Simulation summary

a-SiO2 (4.1 OH/nm²), reaction O-H* + TiBr4 → O-TiBr3* + HBr, 1.45 nm² supercell, gas pressure 10 Pa; transition-state theory on HSE06-D3(BJ)//r2SCAN+rVV10 (remark: r2SCAN+rVV10 missed its lab check on sticking probabilities; a higher saddle may lie on the way; a lower path may exist; one patch of a glass that a learned potential made; the adsorbed and transition states count from slightly different forms of the surface; the slab has a lower form); Arrhenius activation energy for reaction from the adsorbed state (250 °C) 0.44 eV; log10 of the forward rate constant from the adsorbed state (s⁻¹) at 250 °C 8.2
TiN(111) terminated by a full O overlayer where the next N plane would sit, with one H per three O, reaction O-H* + CoCp2 → O-Co(C5H5)* + CpH (CoCp2 = bis(cyclopentadienyl)cobalt), 0.93 nm² supercell, gas pressure 10 Pa; transition-state theory on rev-vdW-DF2//r2SCAN+rVV10 (remark: this method missed its lab check on sticking probabilities; from a constrained structure, not a true saddle; with estimated vibrations); Arrhenius activation energy for reaction from the adsorbed state (250 °C) 1.18 eV; log10 of the forward rate constant from the adsorbed state (s⁻¹) at 250 °C 2.2; log10 of the reactive sticking probability at 250 °C -8.1
a-Al2O3 (7.2 OH/nm²), reaction Mo(CO)6 → Mo(CO)5* + CO at a full inhibitor layer of 1,3-dimethylimidazol-2-ylidene (bound by IMe → IMe*; 0.9 per nm²), 1.11 nm² supercell, gas pressure 10 Pa; transition-state theory on optB88-vdW//r2SCAN+rVV10 (remark: not checked against measurements; one patch of a glass that a learned potential made; the slab has a lower form; with estimated vibrations); Arrhenius activation energy for reaction from the adsorbed state (250 °C) 1.01 eV; log10 of the forward rate constant from the adsorbed state (s⁻¹) at 250 °C 2.8; log10(k_rev/s⁻¹) at 250 °C 6.9; log10 of the reactive sticking probability at 250 °C -5.0
H/Si(100)-(2×1) at one H per dimer atom, reaction Si-H* + BuPO3H2 → Si-O2P(OH)Bu* + H2 (BuPO3H2 = butylphosphonic acid), 1.18 nm² supercell, gas pressure 10 Pa; transition-state theory on ωB97M-V//r2SCAN+rVV10 (remark: r2SCAN+rVV10 missed its lab check on sticking probabilities); Arrhenius activation energy for reaction from the adsorbed state (250 °C) 1.01 eV; log10 of the forward rate constant from the adsorbed state (s⁻¹) at 250 °C 2.0; log10(k_rev/s⁻¹) at 250 °C -4.3; log10 of the reactive sticking probability at 250 °C -9.9
amorphous Si3N4 film surface with NH2 and NH site densities of 4.3 and 4.3 nm⁻², respectively, reaction [C5H7O2]* + HfCp(OMe)3 → OMe* + [C5H7O2]Hf(C5H5)(OMe)2 (HfCp(OMe)3 = (cyclopentadienyl)trimethoxohafnium) at a full inhibitor layer of acetylacetone (enol) (bound by Hacac + NH2* → C5H7O2* + NH3; 3.4 per nm²), 1.16 nm² supercell, gas pressure 10 Pa; transition-state theory on r2SCAN+rVV10 (remark: not checked against measurements; from a constrained structure, not a true saddle; its edge-sharing tetrahedra may be unusually reactive; one patch of a glass that a learned potential made; the slab has a lower form; with estimated vibrations); Arrhenius activation energy for reaction from the adsorbed state (250 °C) 4.24 eV; log10 of the pre-exponential factor for the reaction from the adsorbed state in s⁻¹ at 250 °C 9.0; log10 of the forward rate constant from the adsorbed state (s⁻¹) at 250 °C -31.8; log10 of the reactive sticking probability at 250 °C -42.8
a-HfO2 (6.7 OH/nm²), reaction O-H* + HfCp(NMe2)3 → O-Hf(C5H5)(NMe2)2* + HNMe2 (HfCp(NMe2)3 = (cyclopentadienyl)tris(dimethylamido)hafnium) at a full inhibitor layer of CF3COOH (bound by CF3COOH + OH* → C2O2F3* + H2O; 4.2 per nm²), 1.19 nm² supercell, gas pressure 10 Pa; transition-state theory on rev-vdW-DF2//r2SCAN+rVV10 (remark: not checked against measurements; an unconfirmed saddle; one patch of a glass that a learned potential made; with estimated vibrations); Arrhenius activation energy for reaction from the adsorbed state (250 °C) 1.57 eV; log10 of the forward rate constant from the adsorbed state (s⁻¹) at 250 °C -4.5; log10 of the reactive sticking probability at 250 °C -19.4
bare Ru(0001), reaction AcOH → OAc* + H* (by O-H scission; AcOH = acetic acid), 1.01 nm² cell, gas at 10 Pa; transition-state theory on optB88-vdW//r2SCAN+rVV10 (remark: r2SCAN+rVV10 missed its lab check on sticking probabilities; with estimated vibrations); Arrhenius activation energy for reaction from the adsorbed state (250 °C) 0.29 eV; log10 of the forward rate constant from the adsorbed state (s⁻¹) at 250 °C 10.1; log10(k_rev/s⁻¹) at 250 °C 1.3; log10 of the reactive sticking probability at 250 °C 0.0
clean W(110) surface, reaction Hf(NMe2)4 → C8H23HfN4* + H* (by C-H scission; Hf(NMe2)4 = tetrakis(dimethylamido)hafnium) at a full inhibitor layer of hexanethiol (bound by HexSH → C6H13S* + ½ H2; 6.1 per nm²), less one molecule per cell,, 1.48 nm² supercell, gas pressure 10 Pa; transition-state theory on rev-vdW-DF2//r2SCAN+rVV10 (remark: not checked against measurements; from a constrained structure, not a true saddle; the inhibitors move aside, over an unknown barrier; the reference layer relaxed to a lower form; with estimated vibrations); Arrhenius activation energy for reaction from the adsorbed state (250 °C) 6.10 eV; log10 of the forward rate constant from the adsorbed state (s⁻¹) at 250 °C -50.2; log10 of the reactive sticking probability at 250 °C -63.9
amorphous MoO3 with 4.1 OH per nm² (a model of molybdenum's native oxide), reaction O-H* + butanal → O-(butanal·H)*, 1.46 nm² cell, gas at 10 Pa; transition-state theory on r2SCAN+rVV10 (remark: this method missed its lab check on sticking probabilities; an upper limit; from a constrained structure, not a true saddle; one patch of a glass that a learned potential made; with estimated vibrations); Arrhenius activation energy for reaction from the adsorbed state (250 °C) 0.54 eV; log10 of the pre-exponential factor for the reaction from the adsorbed state in s⁻¹ at 250 °C 11.8; log10 of the forward rate constant from the adsorbed state (s⁻¹) at 250 °C 6.6; log10(k_rev/s⁻¹) at 250 °C 6.9; log10 of the one-way (forward) rate per site in s⁻¹ at 250 °C, with no reverse reaction 2.5
clean Cu(111) surface, reaction HfCl4 → HfCl3* + Cl* at a full inhibitor layer of pyridine (bound by pyridine → C5H4N* + ½ H2; 4.7 per nm²), 1.48 nm² supercell, gas pressure 10 Pa; transition-state theory on rev-vdW-DF2//r2SCAN+rVV10 (remark: not checked against measurements; the inhibitors move aside, over an unknown barrier; with estimated vibrations); Arrhenius activation energy for reaction from the adsorbed state (250 °C) 1.16 eV; log10 of the forward rate constant from the adsorbed state (s⁻¹) at 250 °C 1.6; log10(k_rev/s⁻¹) at 250 °C 10.7; log10 of the one-way (forward) rate per site in s⁻¹ at 250 °C, with no reverse reaction -8.5
bare Mo(110), reaction SiMe3(NHSiMe3) → C6H18NSi2* + H* (by C-H scission; SiMe3(NHSiMe3) = hexamethyldisilazane), 1.12 nm² cell, gas at 10 Pa; transition-state theory on rev-vdW-DF2//r2SCAN+rVV10 (remark: this method missed its lab check on sticking probabilities; with estimated vibrations); Arrhenius activation energy for reaction from the adsorbed state (250 °C) 0.36 eV; log10 of the forward rate constant from the adsorbed state (s⁻¹) at 250 °C 10.1; log10(k_rev/s⁻¹) at 250 °C -1.3; log10 of the reactive sticking probability at 250 °C -1.3
amorphous TiO2 with 4.1 OH per nm², reaction C5H7O2* + H2 → Hacac + H* at a full inhibitor layer of acetylacetone (enol) (bound by Hacac + OH* → C5H7O2* + H2O; 2.0 per nm²), 1.46 nm² cell, gas at 10 Pa; transition-state theory on rev-vdW-DF2//r2SCAN+rVV10 (remark: r2SCAN+rVV10 missed its lab check on layers' densities and losses; one patch of a glass that a learned potential made); Arrhenius activation energy for reaction from the adsorbed state (250 °C) 1.53 eV; log10 of the forward rate constant from the adsorbed state (s⁻¹) at 250 °C -3.4; Arrhenius-form activation energy for release of the gaseous product from the surface at 250 °C 0.56 eV; log10 of the desorption rate constant of the gaseous product in s⁻¹ at 250 °C 12.7; log10 of the reactive sticking probability at 250 °C -17.6